When NH2NH* on Ru(10-15) at an acac precoverage of 1.8 nm⁻² (1.69 nm² cell, acac: acetylacetonate) is calculated with rev-vdW-DF2, the smallest bond length between N of the adsorbate and Ru of the surface is 2.08 angstrom, the length of the longest N-H bond within the adsorbed species is 1.03 angstrom and the N–N bond length in the adsorbate is 1.42 angstrom.
We ran vdW-DF2 on SiH3(NMe2) adsorbed on bare RuO2(110) (not dissociated, surface concentration 0.85E14 cm-2) (remark: at best metastable, as a reacted form is lower in r2SCAN+rVV10) and found that its shortest N_ads–Ru_surf bond distance is 2.45 angstrom.